DFT results

| Compound | Space group | Case | measured | Functional | Remark | Surface energy σ [J m⁻²] |
|---|---|---|---|---|---|---|
| lithium strontium germanide LiSr2Ge3 | No. 58 | (010) face, 17.6-Å-thick slab | - | DFT-r2SCAN | doubtful: it includes the strain energy of another functional's geometry | 0.4 |
| ε-Fe | - | (10-10) face, 12.8-Å-thick slab | Fe (δ, Im-3m): mean surface energy = 1.91 J/m² (at melting point, in argon, zero creep) | EAM (force field) | - | 1.5 |
| 2H-Au | - | (0001) face, 7.3-Å-thick slab | Au (Fm-3m): mean surface energy = 1.4 J/m² (solid-vapor) | DFT-r2SCAN | doubtful: it includes the strain energy of another functional's geometry | 0.8 |
| HfTiCu2Ge2 | I4mm | (100) surface, 3.7 Å film | - | PET-OMat-S (machine-learned potential) | - | 1.8 |
| iridium platinum silicide IrPtSi2 | No. 11 | (010) face, 3.6-Å-thick slab | - | PW91 | doubtful: it includes the strain energy of another functional's geometry | 1.3 |
| CoAg intermetallic | No. 187 | (11-20) face, 6.7-Å-thick slab | - | DFT-r2SCAN | doubtful: it includes the strain energy of another functional's geometry | 1.2 |
| manganese arsenide Mn2As | No. 129 | (100) face, 7.1-Å-thick slab | - | PET-OMat-S (machine-learned potential) | - | 1.3 |
| Fe2O3 | R-3c | (0001) surface, 4.4 Å film | Fe2O3 (haematite, R-3c): mean surface energy = 1.357 J/m² (surface free energy in vacuo) | DFT-PBEsol | doubtful | 1.2 |
| zirconium niobium carbide ZrNbC2 | No. 166 | (11-20) face, 9.6-Å-thick slab | - | DFT-r2SCAN | - | 3.3 |
| MoIr intermetallic | No. 166 | (10-10) face, 6.3-Å-thick slab | - | MACE-MPA-0 (machine-learned potential) | - | 2.6 |
| HfSiO4 | No. 216 | (110) face, 11.7-Å-thick slab | - | DFT (LDA) | doubtful: it includes the strain energy of another functional's geometry | 1.7 |
| CsCl-type CoFe | - | (110) face, 12.1-Å-thick slab | - | DFT-PBEsol | doubtful: it includes the strain energy of another functional's geometry | 2.6 |
| hafnium titanium nitride HfTi4N5 | No. 71 | (001) face, 22.9-Å-thick slab | - | DFT-PBE | - | 2.6 |
| In2Al3P3As2 | No. 160 | (11-20) face, 6.1-Å-thick slab | - | revPBE+D3(BJ) | doubtful: it includes the strain energy of another functional's geometry | 1.1 |
| CoCu intermetallic | No. 166 | (11-20) face, 4.9-Å-thick slab | - | DFT-PBEsol | - | 2.3 |
| GaAlNAs | No. 156 | (11-20) face, 9.0-Å-thick slab | - | MACE-MPA-0 (machine-learned potential) | - | 0.2 |
| rock-salt KH | - | (001) face, 11.2-Å-thick slab | - | PET-OMat-S+D3(BJ) (machine-learned potential) | - | 0.2 |
| InGaNAs | No. 156 | (11-20) face, 5.7-Å-thick slab | - | PET-MAD-S 1.6 (machine-learned potential) | - | 0.7 |
| hexagonal Lu2O3 | - | (10-11) face, 10.9-Å-thick slab | - | revPBE+D3 | doubtful: it includes the strain energy of another functional's geometry | 2.4 |
| CdMgSTe | P3m1 | (11-20) surface, 4.3 Å film | - | PET-MAD-S 1.6 (machine-learned potential) | - | 0.3 |
| manganese zinc selenide MnZnSe2 | No. 156 | (11-20) face, 4.0-Å-thick slab | - | DFT (LDA) | doubtful: it includes the strain energy of another functional's geometry | 0.5 |
| TiTaWMo intermetallic | No. 35 | (010) face, 9.1-Å-thick slab | - | EAM (force field) | - | 2.0 |
| AgCuAl | R3m | (11-20) surface, 5.7 Å film | - | EAM (force field) | - | 1.3 |
| hexagonal close-packed Tc | - | (10-10) face, 14.1-Å-thick slab | - | DFT-PBE | doubtful: it includes the strain energy of another functional's geometry | 2.5 |